With RPBE//rev-vdW-DF2, we obtain for the reaction Al(N(CH3)2)Br* → Al(N(CH3)2)* + Br* on Al-terminated D023-ZrAl3(110) a forward activation barrier from the adsorbed reactant of 0.52 eV.
Calculations on a surface Si atom (bonded to Si and 2 Ge, and to O of the adsorbate; 0.6 Å below the adsorbate-free surface's top heavy atom) beside reacted AlMe2(OiPr) (split into C4H10AlO (on Ge and Si) and CH3 (on Si)) on (100)-oriented Si0.5Ge0.5 with a bare surface (tilted dimers, p(2×2) superstructure) (surface concentration Γ = 0.82 nm⁻²) with r2SCAN+rVV10 (remark: one random arrangement of the alloy; other products may be lower) yield a r(Si-Si) of 2.38 Å, a Si-Ge bond length (min) of 2.42 Å, a longest Si–Ge bond length of 2.50 Å and a distance from surface Si to the bonded O atom of the adsorbate of 1.81 Å.
Calculations on the Y(Mg) defect in Al2MgO4 spinel (chemical potentials referenced to the elemental phases) with rev-vdW-DF2 with HSE06 band edges (remark: not checked against measurements) yield a defect formation energy with EF halfway between the VBM and CBM of -0.32 eV and a preferred defect charge q with the electron chemical potential at mid-gap of 1 e.
With DFT-PBEsol, we obtain for the band of the antisymmetric C-H stretch of CH3 bonded to Ga (4 modes per cell) at the reacting site after the step Ga(CH3)3(g) → Ga(CH3)2* + CH3* (at two bonded surface atoms (bare Si and bare Si)) on otherwise H-terminated Si(110) (supercell cross-section 1.3 nm²) (remark: not checked against measurements; the product may have lower forms; rough, from few k-points) an in-plane IR intensity per cell (x + y) of 33 km/mol.
With DFT (r2SCAN), we obtain for Ti migration by the vacancy mechanism in V2N in P-31m (on V's site, paired with a vacancy of V) (remark: this method missed its lab check; a lower path may be missing) an Ea for diffusion at constant cv of 2.54 eV.
With hybrid DFT (HSE06), we obtain for Li on Zn's site next to Zn on Ga's site in InGaZnO4 in P2/m (Ga and Zn ordered in rows, charge +1, spin 3/2, about C1 symmetry) a summed spin population Σρ(Ga) of -0.04 electrons, a summed spin population Σρ(In) of -0.01 electrons, a summed spin population Σρ(Li) of -0.01 electrons, a summed spin population Σρ(O) of 3.03 electrons and a summed spin population Σρ(Zn) of 0.03 electrons.
With DFT-PBEsol, we obtain for the band of the N-H stretch of hydrogen-bonded NH2 bonded to Hf and Si (the higher in wavenumber of 2 such; one mode per cell) at the reacting site after the step N-HfCl(NH2)2* + NH3 → N-Hf(NH2)3* + HCl (earlier: HfCl4 binds at N-H and loses Cl as HCl, then NH3 replaces the grafted group's Cl with NH2, releasing HCl (twice)) on β-Si3N4(0001) with 6.0 NH2/nm² and 6.0 NH/nm² (supercell cross-section 1.5 nm²) (remark: not checked against measurements; the product may have lower forms) an IR intensity per cell from the dynamic dipole normal to the surface of 17 km/mol.
Calculations on an O vacancy near the interface of SiO2 on the polar faces of 4H-SiC (model 3) (5.2 Å into the amorphous SiO2 from interface 2, the C face, (000-1), of 4H-SiC against SiO2, at a site bonded to 2 Si) with HISS (remark: one site in one model; not converged with the cell's size; the same calculation in HSE06 missed its lab check) yield an effective correlation energy U_eff at charge state +1 of -0.79 eV.
Calculations on the reaction Si-CH3 + H2S → Si-SH + CH4 of one molecule with one Si-CH3 bond in Si22C22O33H66 model of organosilicate glass (SiCOH) with a methyl-to-silicon ratio of 1 (avg. over 3 typical bond sites) with r2SCAN on r2SCAN+rVV10 geometries (remark: the same calculation in r2SCAN+rVV10 missed its lab check on reaction energies; the glass is a bond-switching model) yield a reaction energy (relative to the gas-phase molecule and pristine glass, by-product in the gas phase, negative if exothermic) of -0.65 eV.
Calculations on an O atom (bonded to 3 Ga; 2.71 Å from the defect) at an O vacancy with one H 2.2 Å away (charge -1; as H on metal; the missing O was bonded to 2 Ga and 1 Zn; the metals nearest to the vacant site are Ga at 1.2 Å, Zn at 1.9 Å, Ga at 2.4 Å, Ga at 2.7 Å and Zn at 3.1 Å) in amorphous Ga-Zn oxide (Ga:Zn = 2:1) with HSE06 on r2SCAN geometries (remark: such values missed their lab check; a learned potential made the glass; metals trap two of the electrons) yield a ¹⁷O quadrupolar coupling constant C_Q of 6.52 MHz.
Calculations on SiHCl3 adsorbed on the Si-terminated TaSi2(10-12) surface precovered with 11.8 Si atoms/nm² (cell cross-section 1.53 nm^2) with optB88-vdW//rev-vdW-DF2 (remark: the same calculation in rev-vdW-DF2 missed its lab check on clean surfaces) yield an E_ads (negative if bound) of -0.61 eV.
Calculations on the etch step HBr(g) → Br (on 1 Hf) + H (on 1 O), with the surface's Hf-F and Hf-F formed, and O-Hf and Hf-F parted (HBr splitting its H-Br bond, starting over Hf and O) on HfO2(-111) (monoclinic, fluorinated surface, 18.3 F/nm²) (1.31 nm^2 surface supercell) with rev-vdW-DF2//r2SCAN+rVV10 (remark: not checked against measurements; a higher saddle may lie on the way; the saddle covers only a later part of the step; the surface is metastable, as it has a lower form) yield an activation energy from the adsorbed state of 1.02 eV, an energy of the transition state relative to the isolated reactants of 0.78 eV and an effective barrier, defined as the largest rise from any state to a later state of 1.03 eV.
With DFT (r2SCAN), we obtain for P-core undissociated 60° dislocation with Si on the Ga site, in GaP in F-43m (Burgers vector 1/2⟨110⟩, line along ⟨110⟩, glide plane (111), core structure: glide set, with a 5/7 ring and a single period, one defect per 15.4 Å of line) a shortest interatomic distance to Si at the core in charge state +1 of 2.22 Å, a Löwdin charge on Si at the dislocation core in charge state +1 of 0.46 e, a distance from the dislocation core center to the most stable site, q = +1 of 2.9 Å and an excess Voronoi volume of its most stable site in the clean dislocation core, for charge state +1 of -6.5 %.
Calculations on clean Cu2O(111) with adsorbed B2H6 (molecularly adsorbed at 0.81 per nm²) with RPBE-D3//r2SCAN+rVV10 (remark: not checked against measurements; at best metastable, as a reacted form is lower in r2SCAN+rVV10) yield an adsorption energy E_ads (negative = exothermic) of -0.85 eV.
Calculations on Si2H6* → SiH3SiH2* + H* on F-precovered, Si-terminated tetragonal WSi2(112) (16.9 F/nm²) (cell cross-section 1.24 nm^2) with optB88-vdW//rev-vdW-DF2 (remark: the same calculation in rev-vdW-DF2 missed its lab check on clean surfaces' barriers; the layer has a lower arrangement that the search missed; the surface itself rearranges; counts from the reactant's rearranged layer; the top may be too high, as its layer is in a higher form than the reactant's; may include a further rebuilding of the surface) yield an apparent activation barrier, referenced to the gas-phase reactant of 1.15 eV.
Calculations on the gas-phase dissociative ionization e⁻ + YEt2(OH) → YEt(OH)⁺ (rearranged) + C2H5 + 2 e⁻ with CCSD(T)//ωB97X-D3(BJ) (remark: not checked against measurements) yield a thermochemical reaction threshold ΔE(0 K) of 8.10 eV.
With PBE0-D3(BJ)//ωB97X-D3(BJ), we obtain for the gas-phase dissociative ionization e⁻ + TeH(NiPr2) → TeH + NiPr2⁺ (rearranged) + 2 e⁻ (remark: not checked against measurements) a thermochemical reaction threshold ΔE(0 K) of 6.21 eV.
Calculations on the gas-phase protolysis CrO2Cl2 + CH3OH → CrO2(CH3O)Cl + HCl with ωB97X-D3(BJ) yield a Δ‡S at 298 K and 1 bar (singlet PES, referenced to separated reactants) of -157.1 J/(mol K) and a ΔZPE‡ (singlet, relative to separated reactants) of -8.8 kJ mol⁻¹.
With r2SCAN+rVV10, we obtain for a surface Pt atom (bonded to 9 Pt, and to Ga of the adsorbate; 0.1 Å above the adsorbate-free surface's top heavy atom; one of 3 alike) beside reacted GaMe3 (split into CH3Ga (on Pt) and 2 × CH3 (on Pt)) on bare Pt(111) (coverage 0.94 per nm²) (remark: other products may be lower) a d_min(Pt–Pt) of 2.74 Å, a longest Pt–Pt bond of 2.85 Å and a distance from surface Pt to the bonded Ga atom of the adsorbate of 2.47 Å.
With optB86b-vdW on r2SCAN geometries, we obtain for vacancy-mediated migration of La in AlSc in Pm-3m (substitutional on the Sc site, paired with V_Sc) (remark: the same calculation in r2SCAN missed its lab check; the whole cell distorts, so it may depend on the cell's size; may not be converged with the cell's size; an upper bound) an Ea for diffusion at constant cv of 1.54 eV.
Calculations on the reaction Si3H8* → SiH3SiH2SiH2* + H* on Si-terminated MnP-type RhSi(011) (axes b < a < c) precovered with 4.4 PF3 per nm² (cell cross-section 1.58 nm^2) with harmonic transition-state theory on rev-vdW-DF2 (remark: this method missed its lab check on clean surfaces' barriers; the saddle has no imaginary mode on a rigid slab; any barrier to entering the layer is left out) yield a log10 of the reactive uptake coefficient at 300 °C, excluding site blocking by the layer of -3.2.
Calculations on a Cl atom (no bond to the surface; accepting 3 H bonds from O) of reacted SiCl4 (split into Cl3Si (on O) and Cl (with no bond to the surface)) on amorphous Ta2O5 surface with OH at an areal density of 4.7 nm⁻² (surface concentration Γ = 0.79 nm⁻²) with r2SCAN ΔSCF on r2SCAN+rVV10 geometries (remark: not checked against measurements; one small patch, and a learned potential made the glass; the surface is metastable, as it has a lower form; other products may be lower) yield a Cl 2p3/2 binding energy shift relative to Cl bonded to Si in gas-phase SiCl4 of -5.16 eV, an initial-state term of ΔEB(Cl 2p3/2) relative to Cl attached to Si in SiCl4 gas of -3.69 eV and a Cl 2p3/2 BE shift due to final-state effects, referenced to Cl bound to Si in SiCl4 vapor of -1.47 eV.
Calculations on the gas-phase dissociation RhCp(CO)(thf)⁻ (in loosely held pieces) → Rh(CO)(thf) + Cp⁻ (thf: tetrahydrofuran) with ωB97M-V//ωB97X-D3(BJ) (remark: not checked against measurements) yield a ΔE_diss(0 K) of 1.89 eV.
With DFT (r2SCAN), we obtain for the H(i)–Nb(W) complex in 2H-WS2 in P6_3/mmc (2H polytype, at the measured lattice, charge 0, atom: Nb with 1 H at 1.90 Å and 6 S at 2.43 to 2.47 Å, part of the defect) a net Bader charge on Nb in the ground state of 1.65 e.